First-principles data

Within MGGAC, PtCuSb (F-43m) is found to have a density of electronic states g(E) within roughly 0.2 eV on either side of the Fermi level of 0.429 states/eV per atom and a Fermi velocity averaged over the Fermi surface of 9.626 10⁵ m/s.